First-principles data

MgMn2O8 (P-3m1, #164), two-dimensional crystal, 3-layer-thick film / rVV10 (remark: doubtful) / mh* (harmonic average over directions): 2.169 m₀
Rb2NaMnF6 (I4/mmm), (100) surface, 5.9 Å film / HISS / largest single-site spin moment (m_max): 3.442 μB